Simulation summary

Ag dopant at the fcc-Cu Σ19[1-10](331) STGB, 1 solute atom per 1.11 nm²
functional: RPBE
remark: only its sign in r2SCAN was checked against measurements
Rice-Wang change in the work of separation per solute atom (negative if embrittling) (solute at its most stable site on either fracture surface): -0.40 eV

Mo Σ7 (321)[-111] symmetric tilt GB (bcc) containing Ag, 1 solute atom per 0.93 nm²
functional: DFT-r2SCAN
remark: only its sign was checked against measurements
Rice-Wang change in the work of separation per solute atom (negative if embrittling) (solute at its most stable site on either fracture surface): -1.46 eV
change in the work of separation per area (solute at its most stable site on either fracture surface): -0.25 J/m²

hcp-Ru STGB (11-23)[1-100] with Si solute, 1 solute atom per 0.83 nm²
functional: DFT-PBEsol
remark: only its sign in r2SCAN was checked against measurements
Rice-Wang change in the work of separation per solute atom (negative if embrittling) (solute at its most stable site on either fracture surface): -0.85 eV